First-principles data

Crystal	Symmetry	Case	Method	Remark	Result
formation of Mo(C₆H₆)(NH₃)* and C₆H₆* from Mo(C₆H₆)₂(NH₃)* on the Mo/N-terminated (001) facet of β-phase Mo₂N	-	-	rev-vdW-DF2	this method puts whole depositions too far uphill; an adsorbate's ring lies on the surface, and has nearly left its metal; close to its periodic image, so may depend on the cell's size	reaction energy (each species adsorbed separately) -0.44 eV
bare α-quartz SiO2(0001), closed by siloxane bridges	-	reaction SiH2(NEt2)2 → SiH2(NEt2)* + NEt2* (dissociative adsorption), 1.44 nm² cell	RPBE//r2SCAN+rVV10	not checked against measurements; another bond may react more easily; may be largely strain	reaction energy (from the separated reactants to the product) 4.76 eV
magnesia	-	Pd incorporated on the Mg sublattice, net spin 1 μB at charge -1 and 0 μB at charge -2	HISS	such values missed their lab check	emission width at 0 K (hole capture at charge -2) 0.64 eV
dissociation of adsorbed N₂H₄ into 2 adsorbed NH₂ on Ir(111) with 2.9 preadsorbed PF₃ per nm²	-	1.03 nm² cell	harmonic transition-state theory on RPBE//rev-vdW-DF2	the barrier may be too low, as DFT didn't follow the whole path	log10 of the forward rate constant in s⁻¹ (200 °C) 10.2; log10 of the forward rate constant in s⁻¹ (300 °C) 10.7; log10 of the forward rate constant in s⁻¹ (400 °C) 11.0; log10 of the backward rate constant in s⁻¹ (300 °C, per site at unit coverages) 2.7
excess Co atom in non-crystalline Si₄O₅N₂	-	charge +2, Fermi level at mid-gap, mean over cells' lowest sites	DFT-r2SCAN	not checked against measurements; a learned potential made the glass	solution energy (against bulk Co) 3.45 eV; solution energy (against a free Co atom) -1.17 eV
titanium mononitride	Fm-3m	ordered alloy with iron at a site fraction x = 1/8 on the titanium sublattice, neutral Ti7FeN8 cell of symmetry Fm-3m, in tension along [100], other stresses relaxed	DFT-r2SCAN	-	true tensile stress (at 15% tensile strain) 32.3 GPa; true tensile stress (at 17.5% tensile strain) 32.0 GPa; true tensile stress (at 20% tensile strain) 30.9 GPa
Me-amd* → CH₃NC(CH₃)NCH₂* + H* on Cu(111)	-	Me-amd: N,N'-dimethylacetamidinate	rev-vdW-DF2	not checked against measurements	reaction energy (each species adsorbed separately) 0.62 eV
cubic lanthana	-	interstitial Ru	DFT-HSE06	a lower state may be missing; this method missed its lab check on levels	zero phonon line (electron capture at charge +3) 3.13 eV; relaxation energy (electron capture at charge +3) 0.97 eV; mean phonon energy (electron capture at charge +3) 52 meV; lower bound on the Huang Rhys factor (electron capture at charge +3) 18.7; classical barrier to nonradiative capture (electron capture at charge +3) 1.20 eV; emission peak if radiative (electron capture at charge +3) 2.16 eV
vacuum-separated Hf₀.₅Zr₀.₅O₂ (001) slab containing 6 cation planes and constructed from the non-centrosymmetric orthorhombic structure (space group Pca2_1)	-	polar axis c, Hf and Zr in alternate planes, with 1 × (O replaced by N on the positive face and H⁺ added on the negative face) per 26 Å² cell	LDA on r2SCAN+rVV10 geometries	not checked against measurements; sensitive to the arrangement of H	vacuum level at the polarization's positive face minus that at its negative face 1.29 eV
alpha-aluminum oxide	-	La incorporated on the Al sublattice next to Y incorporated on the Al sublattice, charge +1, spin 1/2, about C1 symmetry, nucleus: La with 10 O at 2.15 to 3.01 Å, part of the defect, 4.1 Å from the atom with the most spin	DFT-HSE06	-	net spin on the atom (in its Voronoi cell) 0.031 electrons; net s spin on the atom (in its PAW sphere) 0.003 electrons; net p spin on the atom (in its PAW sphere) 0.022 electrons; net d spin on the atom (in its PAW sphere) 0.008 electrons; net f spin on the atom (in its PAW sphere) 0.002 electrons
*RuH₂(PF₃)₃ → *RuH(PF₃)₃ + *H on the Al/Ru-terminated RuAl(110) facet	-	-	r2SCAN+rVV10//rev-vdW-DF2	the same calculation in rev-vdW-DF2 missed its lab check; the slab's lower magnetic state isn't used; the top lies below the separated reactants or products	activation barrier from the adsorbed reactant -0.01 eV
amorphous indium-gallium oxide (1:2 In:Ga)	-	O atom (of a hydroxyl; neighbours Ga at 1.87 Å (which has 4 O), Ga at 2.20 Å (5 O), Ga at 2.31 Å (5 O); H at 1.008 Å; 1.01 Å from the defect) at interstitial H (charge +1; as a hydroxyl; nearest metals Ga at 2.2 Å, Ga at 2.4 Å, Ga at 2.7 Å, Ga at 2.7 Å and Ga at 2.8 Å), 1 eV broadening, energy scale calibrated to ZnO's measured peak	LAK with a full core hole on r2SCAN geometries	not checked against measurements; a learned potential made the glass; includes a lasting rearrangement of the glass	peak cross-section of the O K-edge absorption (1st of 2 peaks) 1.04 Mb; peak cross-section of the O K-edge absorption (2nd of 2 peaks) 1.58 Mb
2H-WSe₂ (P63/mmc) substitutionally doped with phosphorus to 6.7×10²⁰ cm⁻³ (2.08% of the selenium sites)	-	bulk layered crystal, periodic array of neutral dopants, at the undoped r2SCAN+rVV10 lattice, no spin-orbit coupling	HSE06 on r2SCAN+rVV10 geometries	not checked against measurements	band velocity relative to the undoped band's (corrected for the array's band folding, at the Fermi surface) 0.97; spectral weight kept by the unfolded band (at the Fermi surface) 76 %; share of the band on P (at the Fermi surface) 6.5 %; share of the band on the replaced atom before doping (at the Fermi surface) 0.5 %
4H-silicon carbide	P6₃mc	B incorporated on the Si sublattice next to interstitial F, 4H polytype, charge -1, spin 1/2, on the quasi-cubic site of Si, about C1 symmetry, nucleus: Si with 4 C at 1.83 to 1.89 Å, 4.29 Å from the atom with the most spin	DFT-HSE06	this charge is never the stable one	net spin on the atom (in its Voronoi cell) 0.015 electrons; net s spin on the atom (in its PAW sphere) 0.003 electrons; net p spin on the atom (in its PAW sphere) 0.009 electrons; net d spin on the atom (in its PAW sphere) 0.001 electrons
monoclinic-phase HfO₂ (-111), bare prior to replacing O with 2 Cl (3.1 per square nanometre)	-	recoil ejection of HfCl from the surface, kick along the outward normal to the group HfCl as a whole with ligands that it shared with its neighbours, which has 4 Hf-O, 1 Hf-Cl and 1 Cl-Hf bonds to the surface and whose Hf lies 2.33 Å below the highest atom, 1.31 nm² cell at 0 K, one trajectory after a recoil of 25.31 eV	r2SCAN molecular dynamics	-	gain in potential energy (at 101.2 fs) 12.95 eV; gain in potential energy (at 127.43 fs) 15.78 eV; gain in potential energy (at 155.63 fs) 15.95 eV; gain in potential energy (at 195.96 fs) 17.18 eV; gain in potential energy (at 235.58 fs) 17.17 eV; gain in potential energy (at 284.21 fs) 17.81 eV
gaseous Ir(SiH2Cl)(acac)Cl	-	acac: acetylacetonate	ωB97X-D3(BJ)	a species has a lower, rearranged form	dipole moment 6.45 D
monoclinic zirconium dioxide	P2₁/c	N incorporated on the O sublattice next to Ti incorporated on the Zr sublattice, charge -1, on the O site with 4 Zr at 2.15 to 2.27 Å, atom: Zr with 6 O at 2.06 to 2.28 Å and 1 N at 2.17 Å, 2.2 Å from the defect	HSE06 ΔSCF on r2SCAN geometries	such values missed their lab check, which had only other elements	core-level Zr 3d binding-energy shift (relative to the perfect crystal) -0.65 eV
amorphous In-Ga-Zn oxide (In:Ga:Zn = 2:1:2)	-	In atom (with a share of the trapped electrons; neighbours O at 2.09, 2.12, 2.19 and 2.22 Å; nearest metal In at 2.87 Å; 4.29 Å from the defect) at interstitial H (charge -1; as a hydroxyl; nearest metals Zn at 2.5 Å, In at 2.8 Å, In at 3.0 Å, In at 3.1 Å and Zn at 3.2 Å)	DFT-r2SCAN	a learned potential made the glass; metals trap two of the electrons, and in HSE06 such forms are almost never as stable as charge +1	gain of s electrons in the atom's sphere (relative to the same atom without the defect) 0.07
Al₃Ni	Pnma	interstitial O next to the Al vacancy, vacancy on the 4c Al site	RPBE + defect scattering theory	not checked against measurements	residual resistivity in the dilute limit (averaged over directions) 44.2 μΩ cm per at.%
beta-silicon nitride	P6₃/m	C incorporated on the Si sublattice next to Ti incorporated on the Si sublattice, net spin 1 μB at charge +1 and 0 μB at charge 0, in a metastable form at charge 0	DFT-r2SCAN	such values missed their lab check	effective phonon energy (charge +1, along the +1/0 configuration coordinate) 54 meV; relaxation energy (charge 0, from the geometry of charge +1) 0.87 eV; Huang Rhys factor (charge 0, from the geometry of charge +1) 13; effective phonon energy (charge 0, along the +1/0 configuration coordinate) 59 meV; emission width at 0 K (electron capture at charge +1) 0.61 eV
Mo₃Al	Pm-3n	free-standing (100) slab, 0.19 nm thick,, 1 atomic layer, both faces Al/Mo-terminated, 300 K, current along the less conductive in-plane <100> axis	PBEsol on rescaled r2SCAN geometries	not checked against measurements; functionals differ widely on its moments; very sensitive to the Fermi level	ballistic conductance per width 2.74 G₀/nm; ballistic conductance per cross-sectional area 1.15 ×10¹⁵ S/m²; ratio to the bulk's ballistic conductance per area 2.07; ratio to the bulk's conductivity (at the same constant relaxation time) 1.63
amorphous gallium-zinc oxide (5:1 Ga:Zn)	-	O atom (bonded to 3 Ga; 2.75 Å from the defect) at an O vacancy holding two H (charge +2; as one H on metal and a hydroxyl; the missing O was bonded to 3 Ga; nearest metals Ga at 1.6 Å, Ga at 2.6 Å, Ga at 3.0 Å, Ga at 3.3 Å and Ga at 3.3 Å)	LAK on r2SCAN geometries	such values missed their lab check; a learned potential made the glass	quadrupole coupling C_Q of ¹⁷O 5.92 MHz
alpha-Ga2O3	R-3c	K on Ga's site	DD-RSH-CAM	-	distance from the K atom to its nearest neighbour, O (charge -2) 2.23 Å; displacement of the K atom from the lattice site (charge -2) 0.40 Å
transition state of the gas-phase protolysis Ru(CH2CHCH2)2(cod) + N2H4 → Ru(CH2CHCH2)(NH2NH)(cod) + CH3CHCH2	-	singlet path; cod: 1,5-cyclooctadiene	ωB97X-D3(BJ)	-	H-C distance (forming bond) 1.29 Å; H-C Mayer bond order (forming bond) 0.65
bare GaAs(110)	-	etch step F2(g) → F (on 1 As) + F (on 1 Ga) (F2 breaking its F-F bond), 1.35 nm² cell	r2SCAN+rVV10	-	change in the cell's outward dipole (with the products adsorbed, from the surface before the step) -0.32 e Å
amorphous indium-zinc oxide (2:1 In:Zn)	-	O atom (bonded to 2 In and 1 Zn; 2.90 Å from the defect) at interstitial H (charge -1; as H on metal; nearest metals In at 1.7 Å, Zn at 1.8 Å, In at 2.1 Å, In at 3.3 Å and In at 3.4 Å)	LAK on r2SCAN geometries	such values missed their lab check; a learned potential made the glass; usually not the lowest form at this charge	quadrupole coupling C_Q of ¹⁷O 4.46 MHz
TaN(001)–amorphous Al₂O₃–TaN(001) junction with O added at an areal density of 4.8 nm⁻²	-	O atom (bonded to 3 Al at 1.77 to 2.11 Å; 2.1 Å from the defect's centre; 3.4 Å into the amorphous Al2O3 from the electrode's outer plane) at an O vacancy (2.0 Å into the amorphous Al2O3 from the electrode's outer plane) in a stack	r2SCAN ΔSCF	atoms' shifts narrowly missed their lab check; one small model of the interface; the stack has a lower, rebuilt form; includes a wider rearrangement of the stack	core-level O 1s binding-energy shift (relative to the same atom without the defect) 0.46 eV
the reaction CH3OH* → CH3* + OH* on Ru(10-15) precovered with 5.9 C2H5 per nm²	-	1.35 nm² cell	optB88-vdW//rev-vdW-DF2	the same calculation in rev-vdW-DF2 missed its lab check on clean surfaces' barriers; the layer has a lower arrangement that the search missed; the search may have missed a lower arrangement of the layer; the clean surface was searched harder than the layer	energy of the transition state less that on the clean surface, both relative to the gas 0.90 eV
Ge dangling bond with three Ge back-bonds in the near-interface region of Ge(110) covered by GeO₂	-	0.9 Å into the Ge from interface 1	TASK	one site in one model; one charge is only metastable; the same calculation in HSE06 failed its lab check on Si and SiC	transition level above valence band of Ge (+1/0) -0.51 eV; transition level above valence band of Ge (0/-1) -0.05 eV
aqueous-phase reaction SiF₃-Si(SiH₃)₂GeH₃ + F⁻ (Si–Si cleavage, SiGe cluster model)	-	3 further explicit waters, etchant at 1 mol/L, associative path	PBE0-D3(BJ)/SMD//B3LYP-D4	this method missed its lab check; no saddle was found, so a constrained structure stands in for it	Gibbs energy of the first transition state relative to the separated reactants (Si-F forms, 25 °C) 35.5 kJ/mol
ordered Mg₀.₂₅Zn₀.₇₅Se	P-43m	Sb incorporated on the Zn sublattice, an ordered alloy	DD-RSH-CAM	-	emission width at 300 K (hole capture at charge 0) 0.48 eV
gas-phase dissociative electron attachment e⁻ + SeMe(NiPr2) → Se(NiPr2) + CH3⁻	-	-	r2SCAN-D4//ωB97X-D3(BJ)	not checked against measurements	thermochemical threshold energy at 0 K 1.99 eV